## GaAs(110) with Ga–OH and As–H termination, one ligand per top-layer atom, etch step *Ga + *OH + HCl(g) + H2O(g) → *Ga-Cl + H2O(g) + H2O(g) (HCl turning OH into H2O, with H2O as the proton's relay), 1.35 nm^2 surface supercell
HSE06-D3(BJ)//r2SCAN+rVV10 results
remark: not checked against measurements; a better way to the gas may need less; the surface is metastable, as it has a lower form
E<sub>des</sub> of both gaseous products: 1.34 eV

## GaN(0001) with NH<sub>2</sub> (θ = 0.75) and NH<sub>3</sub> (θ = 0.25) coadsorbed on separate surface Ga atoms, etch step *Ga + *NH2 + HF(g) + HF(g) → *Ga-F + HF(g) + NH3(g) (HF turning NH2 into NH3, with a second HF as the proton's relay), 1.05 nm^2 surface supercell
RPBE//r2SCAN+rVV10 results
remark: not checked against measurements; includes a rearrangement after desorption; the polar slab has an unscreened field
E<sub>des</sub> of both gaseous products: -2.20 eV

## Ga<sub>2</sub>O<sub>3</sub>(010) (β phase) with a hydroxylated surface of 5.8 terminal and 5.8 bridging OH per square nanometre, etch step *Ga + *OH + HF(g) + NH3(g) → *Ga-F + H2O(g) + NH3(g) (HF turning OH into H2O, with NH3 as the proton's relay), supercell cross-section 1.37 nm²
r2SCAN+rVV10 results
remark: not checked against measurements; a better way to the gas may need less
energy required to desorb both gaseous products: 2.31 eV

## hydroxylated wurtzite ZnO(0001), with 5.6 bridging OH per nm², etch step *Zn + *OH + HF(g) + NH3(g) → *Zn-F + H2O(g) + NH3(g) (HF turning OH into H2O, with NH3 as the proton's relay), 1.08 nm² cell
rev-vdW-DF2//r2SCAN+rVV10 results
remark: not checked against measurements; a better way to the gas may need less; the polar slab has an unscreened field
energy required to desorb both gaseous products: 1.83 eV

## surface-hydroxylated α-Al<sub>2</sub>O<sub>3</sub>(0001) with 15.3 OH_br per nm², etch step *Al + *OH + HF(g) + H2O(g) → *Al-F + H2O(g) + H2O(g) (HF turning OH into H2O, with H2O as the proton's relay), 1.37 nm^2 surface supercell
RPBE//r2SCAN+rVV10 results
remark: not checked against measurements; a better way to the gas may need less; a surface atom is also pulled from its site
E<sub>des</sub> of both gaseous products: 0.60 eV

## β-Si<sub>3</sub>N<sub>4</sub>(10-10) slab capped with 4.5 NH<sub>2</sub>/nm² and 4.5 NH/nm², etch step (*N)3Si(NH2) + HF(g) + H2O(g) → (*N)3SiF + H2O(g) + NH3(g) (HF replacing NH2, with H2O as the proton's relay), supercell cross-section 1.32 nm²
HSE06-D3(BJ)//r2SCAN+rVV10 results
remark: not checked against measurements; a better way to the gas may need less
energy required to desorb both gaseous products: 1.05 eV